DFT results

Task: estimate the LDA result for the (010) Ba2 Ge1 Sn1 surface (Amm2) (7.7 Å slab).
Answer: D(E) averaged from about 0.2 eV below to about 0.2 eV above E_F 0.911 states/eV per atom

Q: What does r²SCAN give for the (100) C1 Sb2 Sc2 Y2 surface (I4/mmm) (4.4 Å slab)?
A: The D(E) averaged from about 0.2 eV below to about 0.2 eV above E_F is 1.147 states/eV per atom.

Task: estimate the GGA-PBEsol result for Ga2 Mo2 Ti1 (P4/mbm).
Answer: D(E) averaged from about 0.2 eV below to about 0.2 eV above E_F 0.402 states/eV per atom

Task: estimate the GGA-PBEsol result for the (100) Mg2 Sc1 Zn1 surface (I4/mmm) (11.3 Å slab) (remark: doubtful).
Answer: D(E) averaged from about 0.2 eV below to about 0.2 eV above E_F 0.773 states/eV per atom

Q: What does BEEF-vdW give for the (010) Co2 Ni2 Ru3 surface (Cm) (6.4 Å slab)?
A: The D(E) averaged from about 0.2 eV below to about 0.2 eV above E_F is 1.538 states/eV per atom, the spin polarization near the Fermi level is -11.08 % and the largest atomic spin magnetic moment is 1.637 μB.

Task: estimate the r²SCAN result for the (110) La3 Pt2 Si4 surface (C2/m) (7.8 Å slab).
Answer: D(E) averaged from about 0.2 eV below to about 0.2 eV above E_F 0.578 states/eV per atom

Task: estimate the GGA-PBEsol result for the (100) Ag7 In3 surface (C2/m) (14.6 Å slab) (remark: doubtful).
Answer: D(E) averaged from about 0.2 eV below to about 0.2 eV above E_F 0.349 states/eV per atom

Task: estimate the r²SCAN result for the (110) Hf5 Mn1 Rh4 surface (P4/mmm) (9.0 Å slab).
Answer: D(E) averaged from about 0.2 eV below to about 0.2 eV above E_F 0.529 states/eV per atom, spin polarization near the Fermi level 1.36 % and largest atomic spin magnetic moment 3.599 μB

Task: estimate the r²SCAN result for the (100) C1 Mn2 Sc2 Si2 surface (I4/mmm) (9.4 Å slab).
Answer: D(E) averaged from about 0.2 eV below to about 0.2 eV above E_F 0.590 states/eV per atom, spin polarization near the Fermi level 8.11 % and largest atomic spin magnetic moment 2.789 μB

Q: What does GGA-PBEsol give for the (100) Ga1 P1 Sb1 Sr2 surface (P21/m) (7.0 Å slab)?
A: The D(E) averaged from about 0.2 eV below to about 0.2 eV above E_F is 0.299 states/eV per atom.

Q: What does r²SCAN+rVV10 give for the (100) Ni2 P2 Sc1 surface (I4/mmm) (5.6 Å slab)?
A: The D(E) averaged from about 0.2 eV below to about 0.2 eV above E_F is 0.634 states/eV per atom.

Task: estimate the LDA result for the (100) Mn1 Si1 Sr1 surface (P4/nmm) (3.9 Å slab).
Answer: D(E) averaged from about 0.2 eV below to about 0.2 eV above E_F 0.998 states/eV per atom, spin polarization near the Fermi level -9.16 % and largest atomic spin magnetic moment 2.425 μB